Calculated properties

Q: What does r2SCAN give for MgHgBeS3 (Imm2, no. 44) (-1.5% biaxial strain in the (001) plane)?
A: The strain energy per atom is 2.277 meV per atom and the average in-plane normal stress (+ tensile, − compressive) is -1.205 GPa.

Q: What does PBEsol give for MgCN2 (R-3m) (+1% uniaxial strain along [0001])?
A: The strain energy per atom is 1.085 meV per atom and the stress along the uniaxial loading direction (positive for tension) is 3.444 GPa.

Task: estimate the PET-MAD-S 1.6 (machine-learned potential) result for SrZrO3 (Pnma, no. 62) (+4.5% shear strain between [010] and [100]).
Answer: strain energy per atom 7.985 meV per atom and σ_shear 4.085 GPa

Task: estimate the AM05 result for Mg2Ge2PBi3 (C2, no. 5) (+6.75% shear strain between [001] and [010]).
Answer: strain energy per atom 4.055 meV per atom and σ_shear 0.797 GPa

Q: What does PET-MAD-S 1.6 (machine-learned potential) give for In2Ga3P2As3 (Imm2) (-1% biaxial strain in the (001) plane)?
A: The strain energy per atom is 1.366 meV per atom and the average in-plane normal stress (+ tensile, − compressive) is -0.956 GPa.

Task: estimate the r2SCAN result for Pb2HgSn3Se6 (C2/m, no. 12) (-3% uniaxial strain along [010]).
Answer: strain energy per atom 4.073 meV per atom and stress along the uniaxial loading direction (positive for tension) -1.453 GPa

Task: estimate the PET-OMat-S (machine-learned potential) result for LiCd2GaS4 (I-42m, no. 121) (-3% biaxial strain in the (001) plane).
Answer: strain energy per atom 6.805 meV per atom and average in-plane normal stress (+ tensile, − compressive) -1.604 GPa

Q: What does vdW-DF3-opt2 give for tungstenite (WS2) (P6_3/mmc, no. 194) (+0.75% biaxial strain in the (0001) plane)?
A: The strain energy per atom is 1.573 meV per atom and the average in-plane normal stress (+ tensile, − compressive) is 2.153 GPa.

Q: What does PET-MAD-S 1.6+D3(BJ) (machine-learned potential) give for Al3NAs2 (I-4m2, no. 119) (+4.5% biaxial strain in the (001) plane)?
A: The strain energy per atom is 29.57 meV per atom and the average in-plane normal stress (+ tensile, − compressive) is 5.721 GPa.

Q: What does PET-OMAD-S (machine-learned potential) give for MgCd2S3 (P3m1, no. 156) (+1.2% biaxial strain in the (0001) plane)?
A: The strain energy per atom is 1.990 meV per atom and the average in-plane normal stress (+ tensile, − compressive) is 1.105 GPa.

Q: What does PBEsol give for InS (Pnnm, no. 58) (+0.5% biaxial strain in the (001) plane)?
A: The strain energy per atom is 0.334 meV per atom and the average in-plane normal stress (+ tensile, − compressive) is 0.459 GPa.

Task: estimate the r2SCAN+D3(BJ) result for Bi2OS2 (P4/nmm) (+3% biaxial strain in the (001) plane, other dimensions held).
Answer: strain energy per atom 25.21 meV per atom and average in-plane normal stress (+ tensile, − compressive) 5.772 GPa

Q: What does LDA give for beta-SnTe (+2% biaxial strain in the (111) plane, other dimensions held)?
A: The strain energy per atom is 8.098 meV per atom and the average in-plane normal stress (+ tensile, − compressive) is 2.037 GPa.

Q: What does MACE-MPA-0 (machine-learned potential) give for 2H-CuAlO2 (P63/mmc) (+1.6% biaxial strain in the (10-10) plane, other dimensions held)?
A: The strain energy per atom is 7.166 meV per atom and the average in-plane normal stress (+ tensile, − compressive) is 6.630 GPa.

Task: estimate the PET-MAD-S 1.6 (machine-learned potential) result for Nb3MoRu2 (Cmmm, no. 65) (-1.5% biaxial strain in the (001) plane).
Answer: strain energy per atom 8.180 meV per atom and average in-plane normal stress (+ tensile, − compressive) -5.428 GPa

Q: What does PBEsol give for Cu2CdSiSeTe3 (Cm, no. 8) (-3% uniaxial strain along [100])?
A: The strain energy per atom is 4.786 meV per atom and the stress along the uniaxial loading direction (positive for tension) is -1.975 GPa.

Task: estimate the SevenNet-0 (machine-learned potential) result for Hf5ZrO6 (P-6) (+1.5% shear strain between [1-100] and [0001]).
Answer: strain energy per atom 0.806 meV per atom and σ_shear 1.374 GPa

Task: estimate the PBEsol result for Fr2NbOF5 (I4mm, no. 107) (-4.5% uniaxial strain along [100]).
Answer: strain energy per atom 1.927 meV per atom and stress along the uniaxial loading direction (positive for tension) -0.600 GPa

Q: What does PBEsol give for ZrIrSb (F-43m, no. 216) (-1.2% biaxial strain in the (001) plane)?
A: The strain energy per atom is 5.332 meV per atom and the average in-plane normal stress (+ tensile, − compressive) is -3.302 GPa.

Q: What does r2SCAN-L give for SrHfO3 (Cmcm, no. 63) (+3% biaxial strain in the (001) plane)?
A: The strain energy per atom is 20.33 meV per atom and the average in-plane normal stress (+ tensile, − compressive) is 8.210 GPa.

Q: What does r2SCAN give for anticotunnite Li2O (+1.6% uniaxial strain along [100])?
A: The strain energy per atom is 0.729 meV per atom and the stress along the uniaxial loading direction (positive for tension) is 2.957 GPa.

Q: What does LDA give for ordered In1.5Ga0.5S1.5Se1.5 (R3, no. 146) (-1% biaxial strain in the (0001) plane)?
A: The strain energy per atom is 2.240 meV per atom and the average in-plane normal stress (+ tensile, − compressive) is -1.549 GPa.

Q: What does MS-PBEl give for Ga3NAs2 (I-4m2, no. 119) (+0.5% biaxial strain in the (001) plane)?
A: The strain energy per atom is 0.463 meV per atom and the average in-plane normal stress (+ tensile, − compressive) is 0.503 GPa.

Q: What does r2SCAN give for tetragonal SiS2 (I-42d, no. 122) (+3.38% shear strain between [110] and [001])?
A: The strain energy per atom is 2.896 meV per atom and the σ_shear is 1.229 GPa.

Task: estimate the rVV10 result for chalcopyrite CuBSe2 (+1.5% biaxial strain in the (001) plane, other dimensions held).
Answer: strain energy per atom 4.562 meV per atom and average in-plane normal stress (+ tensile, − compressive) 2.712 GPa

Q: What does PET-OMat-S+D3(BJ) (machine-learned potential) give for CdGa4Bi4Te (R3m, no. 160) (+1.5% biaxial strain in the (11-20) plane)?
A: The strain energy per atom is 3.495 meV per atom and the average in-plane normal stress (+ tensile, − compressive) is 1.112 GPa.

Task: estimate the LDA result for Sn3TeSe5 (R3, no. 146) (+1.5% biaxial strain in the (0001) plane).
Answer: strain energy per atom 3.323 meV per atom and average in-plane normal stress (+ tensile, − compressive) 1.252 GPa

Q: What does rVV10 give for Sr2TeBr2 (R-3m, no. 166) (+1.5% uniaxial strain along [0001])?
A: The strain energy per atom is 0.434 meV per atom and the stress along the uniaxial loading direction (positive for tension) is 0.249 GPa.

Task: estimate the r2SCAN result for CdCN2 (R-3m, no. 166) (+1.5% shear strain between [0001] and [11-20]).
Answer: strain energy per atom 0.144 meV per atom and σ_shear 0.154 GPa

Q: What does HSE06 give for Mg2Co3Ga (R-3m) (-1% biaxial strain in the (0001) plane) (remark: doubtful)?
A: The strain energy per atom is 2.199 meV per atom and the average in-plane normal stress (+ tensile, − compressive) is -2.455 GPa.

Task: estimate the PBEsol result for GaAlAsSb (R3m) (-3% biaxial strain in the (0001) plane).
Answer: strain energy per atom 20.08 meV per atom and average in-plane normal stress (+ tensile, − compressive) -4.161 GPa

Q: What does N12 give for Be4Se3O (P-43m, no. 215) (+1% uniaxial strain along [110])?
A: The strain energy per atom is 0.695 meV per atom and the stress along the uniaxial loading direction (positive for tension) is 1.805 GPa.